{"compound": "a-ZrO2-coated a-Al2O3", "system": "Zr atom (bonded to 5 O at 2.09 to 2.22 Å and 1 Al at 3.03 Å; 2.0 Å from the defect's centre; 0.9 Å into the amorphous ZrO2 from the interface) at an O vacancy (charge -1; spin moment 1 μB; 0.1 Å into the amorphous Al2O3 from the interface) in a stack", "method": "HSE06", "remark": "one small model of the interface", "zirconium partial atomic charge (IAO scheme, ground state) [e]": 1.30}